Computed values

Cl2HgPb2Se2 (C2/m, monoclinic)
functional: DFT (PBEsol)
average volume per atom: 30 Å³/atom

zirconium(IV) oxide (Pca2_1, orthorhombic), +3% biaxial strain parallel to (010), zero out-of-plane strain
functional: DFT (PBEsol)
remark: doubtful
CBM effective mass: 1.37 m₀

LuRuZn4 (F-43m, cubic)
functional: rVV10
speed of sound (longitudinal, polycrystalline): 4.563 km/s
transverse wave speed cT in a polycrystalline solid: 2.561 km/s
Debye temperature from elastic wave velocities: 339.7 K

B2GaLuO6 (R-3, rhombohedral), +1.5% (0001) biaxial strain
functional: DFT (r2SCAN)
a: 4.810 Å
lattice constant c: 15.06 Å
calculated density: 5.979 g cm⁻³
average distance from each atom to its closest neighbor: 1.535 Å
distance from oxygen to the closest atom in its first coordination shell: 1.385 Å
maximum distance from O to its first-shell neighbors: 1.385 Å

CdPb4S4Se (R3m)
functional: DFT (PBEsol)
average volume per atom: 25 Å³/atom

B2 AlPd, constrained to the PdGa lattice
functional: MS1
density of states within about 0.2 eV of the Fermi energy: 0.312 states/eV per atom
⟨vF⟩: 9.971 10⁵ m/s

Ga3N7PSc5 (P3m1, trigonal), constrained to the Ga3Al5N7P lattice
functional: hybrid DFT (HSE06)
calculated lowest direct bandgap: 0.919 eV

Ge2Mg2S3Se (C2/m, monoclinic)
functional: DFT (PBEsol)
mean bond length between the Ge site and its 6 nearest neighbours: 2.719 Å

Al5As4Sb (I-4, tetragonal), +1.5% strain applied along the [001] axis
functional: PBEsol+D3
calculated lowest direct bandgap: 1.645 eV

AlCu2Ti (P4/mmm, tetragonal), P4/mmm-ordered, unlike-pair fraction 67%
functional: DFT (r2SCAN)
calculated density: 6.125 g cm⁻³
average distance from each atom to its closest neighbor: 2.629 Å

C12H10Br2CdN2O4 (P-1)
functional: HSE06+D3
calculated density: 2.359 g cm⁻³
average distance from each atom to its closest neighbor: 1.275 Å
a: 3.868 Å
b: 6.788 Å
lattice constant c: 14.20 Å
mean bond length between the Br site and its 6 nearest neighbours: 2.846 Å

Zn2LaBiO6 (R-3)
functional: hybrid DFT (HSE06)
a: 5.421 Å
lattice constant c: 16.75 Å
calculated density: 6.713 g cm⁻³
average distance from each atom to its closest neighbor: 2.052 Å
distance from lanthanum to the closest atom in its first coordination shell: 2.426 Å
maximum distance from La to its first-shell neighbors: 2.426 Å